Computed values

Zr2Pt2Ga (C2/c) was studied in DFT (r2SCAN), where its resistivity–mean free path product along the worst axis equals 20.8 ×10⁻¹⁶ Ω m².
Rb2CeCuCl8 (P-1) was studied in r2SCAN+rVV10 shifted to the HSE06 gap, where its principal refractive index at 589 nm (18° from a) equals 1.76, its n(589 nm) at 35° from the b axis equals 1.88 and its principal refractive index at 589 nm (axis nearly normal to the ab plane) equals 1.96.